a Si dangling bond (backed by three Si) near the interface of HfO2 on Si(001), 0.6 Å into the Si from interface 1, the upper (001) face of Si against HfO2 / HSE06 (remark: one site in one model; this method failed its lab check) / 0/-1 trap level above the silicon valence band edge: 0.85 eV